Computed values

- two-layer MoSSe stack with atomic planes Se, Mo, S, S, Mo, Se from bottom to top, in AbA AbA stacking, under a vertical pressure of 4 GPa, sites lettered from the bottom, anions in capitals: rev-vdW-DF2 (remark: not checked against measurements; sensitive to the choice of valence shells) energy (enthalpy) relative to AbA BcB stacking 215.88 meV per unit cell, interlayer spacing between the facing atomic planes 3.260 Å
- OH-terminated m-ZrO2(001) (7.5 bridging OH nm⁻²), C atom (in C12H29N3Ta; bonded to 3 H and C; one of 7 alike) of the adsorbed product of the step O-H* + Ta(NtBu)(NEt2)3 → O-Ta(NtBu)(NEt2)2* + HNEt2, coverage 0.93 per nm²: HSE06 ΔSCF on r2SCAN+rVV10 geometries (remark: not checked against measurements; the product may have lower forms) core-level C 1s binding-energy shift (relative to C bonded to 3 H and C in gaseous Ta(NtBu)(NEt2)3, C-C 1.53 Å) -0.28 eV
- 4H-SiC (space group P63mc), As on Si's site next to Be on Si's site, 4H polytype, charge 0, spin 1/2, on the hexagonal site of Si and the quasi-cubic site of Si, about C1 symmetry, nucleus: C with 4 Si at 1.89 to 1.90 Å, 2.96 Å from the atom with the most spin: DD-PBE0 on HSE06 geometries isotropic ¹³C hyperfine coupling a 10.6 MHz, axial ¹³C hyperfine coupling b (A∥ = a + 2b) 7.15 MHz, net spin on the atom (in its Voronoi cell) 0.062 electrons
- reaction in water with H2O and TiF3(OSi(OH)3) as reactants and Si(OH)4 and TiF3(OH) as products, undissociated molecules at 1 mol/L in pure water, no explicit solvent: PBE0-D3(BJ)/SMD//B3LYP-D4 (remark: checked against only a few measurements) Gibbs energy of reaction at 25 °C 1.4 kJ/mol
- 2H-AlN, Au at an interstitial site (Au_i), charge +1, no free-carrier scattering, averaged over directions: HSE06 (partly with r2SCAN force constants) + T-matrix and Boltzmann transport (remark: the same calculation in r2SCAN missed its lab check on dopants that give free carriers; the defect's scattering is probably a little low; rough, as an atom is too loosely held to be harmonic) lattice thermal conductivity at 300 K (1e17 defects/cm³) 337 W/(m K), lattice thermal conductivity at 300 K (1e18 defects/cm³) 318 W/(m K), lattice thermal conductivity at 300 K (1e19 defects/cm³) 233 W/(m K), lattice thermal conductivity at 300 K (1e20 defects/cm³) 86.1 W/(m K)
- adsorbate-free Ru (0001) facet, B atom (bonded to 3 C, and to 3 Ru of the surface) of intact adsorbed BMe3, coverage 0.99 per nm²: PBEsol ΔSCF on r2SCAN+rVV10 geometries (remark: its lab check passed, but had no case like this) core-level B 1s binding energy (from the Fermi level, calibrated to one measured line) 188.96 eV
- ZrO2:La (Pca2₁, 6.25% cation-site substitution, 1.56% of O sites vacant for charge balance), (111) film at -3% biaxial strain, one quasi-random Zr30La2O63 cell, lowest unconstrained path found for polarization reversal in 32 formula units: HSE06 on r2SCAN+rVV10 geometries computed band gap (at the transition state) 4.51 eV
- h-BN, Al-on-B substitution neighboring a N-on-B antisite defect (Al_B–N_B), at the measured lattice, charge +1, spin 1/2, about C1 symmetry, nucleus: N with 3 B at 1.42 to 1.45 Å, 2.89 Å from the atom with the most spin: r2SCAN on HSE06 geometries quadrupole coupling eQVzz/h of ¹⁴N -0.25 MHz, net spin on the atom (in its Voronoi cell) 0.030 electrons
- antipolar Pbca-HfO2 with 3.12% of the host cations replaced by magnesium and 6.25% by tantalum, stress-free, one quasi-random Hf29Ta2MgO64 cell: DFT-PBEsol (remark: not checked against measurements) energy relative to the polar Pca21 phase -16.0 meV per formula unit
- adsorbate-free Mo (110) facet, reacted NiCp2 (split into C10H9Ni (on Mo) and H (on Mo)), coverage 0.89 per nm²: r2SCAN on r2SCAN+rVV10 geometries (remark: other products may be lower) work function with the adsorbate 3.66 eV
- gas-phase Ir(C2H4)(acac) + CH3OH oxidative addition yielding IrH(C2H4)(CH3O)(acac), acac: acetylacetonate: ωB97X-D3(BJ) Hirshfeld charge on the Ir in the first reactant 0.18 e, O-H distance (reacting bond in the second reactant) 0.96 Å, O-H Mayer bond order (reacting bond in the second reactant) 0.98, Hirshfeld charge on the O in the second reactant -0.26 e
- Si/Ti-terminated TiSi(210) with O in a subsurface interstitial position, axes b < c < a, 1.0 O atoms/nm², most stable site up to 2.15 Å deep: rev-vdW-DF2 (remark: a host atom moved far off its site) height of O above the clean surface's top atoms -1.05 Å, distance from O to the nearest Si 1.83 Å, distance from O to the nearest Ti 1.92 Å, Bader charge of O -1.47 e
- gaseous Cu(dmae)2, name: bis(2-dimethylaminoethoxo)copper: ωB97X-D3(BJ) zero-point energy 7.957 eV
- amorphous ZrO2 film on amorphous Al2O3, O atom (bonded to 4 Zr at 2.11 to 2.36 Å; 2.2 Å from the defect's centre; 5.9 Å into the amorphous ZrO2 from the interface) at an O vacancy (charge +1; spin moment 1 μB; 5.6 Å into the amorphous ZrO2 from the interface) in a stack: PBEsol ΔSCF on HSE06 geometries (remark: atoms' shifts narrowly missed their lab check; one small model of the interface; the mean of any spin-split line; includes a wider rearrangement of the stack) core-level O 1s binding-energy shift (relative to the same atom without the defect) 0.11 eV
- bond cleavage in adsorbed SiHCH3 yielding SiCH3* + H* on the Mo/Si termination of tetragonal MoSi2(110): rev-vdW-DF2 (remark: this method missed its lab check; no saddle was found on the path; the top lies below the separated reactants or products) energy of the proposed path's top above the adsorbed reactant 0.05 eV
- wurtzite Al0.67Sc0.33N with Mg on 2.08% of the cation sites and Si on 2.08% of the cation sites, stress-free, one quasi-random Al30Sc16SiMgN48 cell, single domain: r2SCAN+rVV10 (remark: not checked against measurements) elastic constant C11 310 GPa, elastic constant C12 149 GPa, elastic constant C13 133 GPa, elastic constant C33 208 GPa, elastic constant C44 101 GPa